First-principles data

[HSE06] orthorhombic ZnGaAsO (Pca21): formation enthalpy = -0.9 eV per atom
[LDA] hexagonal MgZr3 (P-6m2): formation enthalpy = 0.0 eV per atom
[LDA] hexagonal Ag3Cu (P63/mmc): formation enthalpy = 0.1 eV per atom
[r²SCAN] cubic RhCoAl2 (Fm-3m): formation enthalpy = -0.8 eV per atom
[GGA-PBEsol] orthorhombic ScYN2 (Pmmn): formation enthalpy = -1.9 eV per atom
[MACE-MPA-0 (machine-learned potential)] tetragonal Ir2CuZn5 (I4/mmm): formation enthalpy = -0.2 eV per atom
[vdW-DF2] trigonal Hf3TiC2Ge2 (P3m1): formation enthalpy = -0.7 eV per atom
[vdW-DF-cx] tetragonal PdNiSn2 (P4/mmm) (remark: doubtful: it includes the strain energy of another functional's geometry): formation enthalpy = -0.2 eV per atom